Simulation summary

formula & space group & case & method & remark & result \\
\hline
Fe$_{4}$TiSi$_{3}$ & P4/mmm, no. 123 & - & PBEsol+DMFT & - & theoretical VBM–CBM gap 0.00 eV \\
HfSn$_{2}$S$_{6}$ & - & nanosheet & DFT-LDA & doubtful: it includes the strain energy of another functional's geometry & enthalpy of formation -0.82 eV/atom \\
CdMg3S3Se & Pmm2 & - & r2SCAN meta-GGA & - & V/N 24.2 A^3/atom \\
CoPd5 & R32 & at 12 GPa & BLYP & - & density of states within about 0.2 eV of the Fermi energy 1.245 states/eV per atom; spin polarization near E$_{F}$ -65.90 %; largest on-site spin moment 2.113 μ_B \\
zinc-blende InP & F-43m & +4.5% shear strain between [001] and [110] & PET-MAD-S 1.6 (machine-learned potential) & - & E$_{strain}$ 6.320 meV atom⁻¹; τ$_{shear}$ 1.829 GPa \\
Ti$_{2}$MnRh$_{2}$CuGa$_{2}$ & P-4m2, no. 115 & - & HSE06 hybrid DFT & - & theoretical VBM–CBM gap 0.00 eV \\
Ge$_{2}$TiSe$_{2}$Te$_{2}$ & C2/m, no. 12 & - & DFT-LDA & doubtful: the cell's symmetry or starting geometry may have kept it from a lower structure & density of states within about 0.2 eV of the Fermi energy 0.316 states/eV per atom \\
In$_{5}$GaP$_{4}$Sb$_{2}$ & Pmm2, no. 25 & (010) in-plane biaxial strain of +1.6% & HSE06 hybrid DFT & - & theoretical VBM–CBM gap 0.30 eV \\
uranium trioxide & P6/mmm, no. 191 & - & r2SCAN+rVV10 & - & m$_{h}$* (harmonic average over directions) 0.800 m_0 \\
TaGe & P6$_{3}$/mmc, no. 194 & - & RPA@r2SCAN & - & ΔE (vs. P213 phase) 200.7 meV atom⁻¹ \\
Zr$_{2}$FeZn$_{3}$ & P6$_{3}$/mmc, no. 194 & - & DFT (PBEsol) & - & bulk modulus 125 GPa \\
Ag$_{2}$CoI$_{4}$ & P-42m, no. 111 & ↑↑↓ spin order & sX-LDA & - & largest on-site spin moment 2.818 μ_B; energy relative to the state initialized with parallel spins -0.184 meV per Co atom \\
Sr$_{8}$Ir$_{4}$CoCu$_{3}$ & R3m, no. 160 & - & PBEsol+DMFT & - & largest persistent d-electron local moment in the paramagnet 1.078 μ_B; largest instantaneous d-electron local moment 1.603 μ_B; quasiparticle mass enhancement 1.609 \\
HfPtS$_{4}$ & P1, no. 1 & P = 3 GPa & rev-vdW-DF2 & - & V/N 19.1 A^3/atom \\
GeZr$_{6}$C$_{6}$Sn & R3m, no. 160 & - & DFT (PBEsol) & - & density of states within about 0.4 eV of the Fermi energy 0.267 states/eV per atom \\
InTlCl$_{6}$ & R-3, no. 148 & - & SOGGA11 & - & C$_{33}$ 43.48 GPa; C$_{44}$ 12.36 GPa; Hill-averaged Poisson ratio 0.317; longitudinal sound speed in the polycrystalline material 3.080 km/s; transverse wave speed c$_{T}$ in a polycrystalline solid 1.594 km/s; θ$_{D}$^el 169.7 K \\
Eu$_{2}$H$_{3}$F & P-3m1, no. 164 & - & mTASK & - & largest on-site spin moment 6.779 μ_B \\
Ni2In-type MnFeGe & - & +1% strain applied along the [1-100] axis & BEEF-vdW & - & net magnetic moment μ 1.51 Bohr magnetons per atom \\
fluorite-type strontium chloride & Fm-3m, no. 225 & - & RPA@r2SCAN & - & ΔE (vs. P63/mmc phase) -166.6 meV atom⁻¹ \\
C18H12N4 & P-1 & at 0.5 GPa & PBEsol+D3 & - & m$_{e}$* 1.17 m_0 \\
In$_{4}$NAs$_{3}$ & P3m1, no. 156 & constrained to the In$_{4}$NP$_{3}$ lattice & r2SCAN+SOC & - & theoretical VBM–CBM gap 0.00 eV \\
SrRuN$_{3}$ & Cmcm, no. 63 & - & DFT (PBEsol) & - & density of states within about 0.2 eV of the Fermi energy 0.371 states/eV per atom \\
MoRu$_{5}$Si$_{4}$ & P4/mmm, no. 123 & - & HSE06 hybrid DFT & - & C$_{33}$ 523.0 GPa; C$_{44}$ 56.71 GPa; Hill-averaged Poisson ratio 0.343; longitudinal sound speed in the polycrystalline material 6.828 km/s; transverse wave speed c$_{T}$ in a polycrystalline solid 3.334 km/s; θ$_{D}$^el 479.3 K \\
copper germanium telluride & Cm, no. 8 & Imm2 ordered phase & MACE-MPA-0 (machine-learned potential) & - & V/N 27.8 A^3/atom \\
Na$_{2}$ZnBr$_{4}$ & Cmmm, no. 65 & (001) in-plane biaxial strain of -1% & r2SCAN meta-GGA & - & theoretical VBM–CBM gap 3.83 eV \\
Mg$_{4}$ZnSeTe$_{4}$ & Cm, no. 8 & (001) in-plane biaxial strain of +1.5% & SevenNet-l3i5+D3(BJ) (machine-learned potential) & - & V/N 30.9 A^3/atom \\
ScInSi2O7 & Imma & -2% biaxial strain in the (001) plane & r2SCAN meta-GGA & doubtful & m$_{h}$* (harmonic average over directions) 1.140 m_0 \\
Y$_{2}$FeAu & P4/mmm, no. 123 & (001) in-plane biaxial strain of +1.5% & SevenNet-0 (machine-learned potential) & - & E$_{strain}$ 1.652 meV atom⁻¹; average of the two in-plane principal stresses (tension taken as positive) 0.805 GPa \\
Ta$_{2}$Co$_{2}$GeSi & Pmc2$_{1}$, no. 26 & - & r2SCAN+rVV10 & - & V/N 13.3 A^3/atom \\
Sc3Au2Ga & P4/mmm & - & DFT (PBEsol) & - & enthalpy of formation -0.77 eV/atom \\
Cd$_{4}$HgSe$_{5}$ & I-4, no. 82 & - & MACE-MPA-0 (machine-learned potential) & without LO-TO splitting & highest optical phonon frequency at Γ 164 cm-1 \\
Fe2Co9Pd & P3m1 & -1% uniaxial strain along [0001] & DFT (PBEsol) & - & lattice parameter a 2.504 angstrom; lattice constant c 24.01 angstrom; mass density 9.530 g/cm^3; ⟨d$_{NN}$⟩ 2.431 angstrom; shortest Pd–neighbor distance in the first coordination shell 2.504 angstrom; maximum first-shell bond length around palladium 2.639 angstrom \\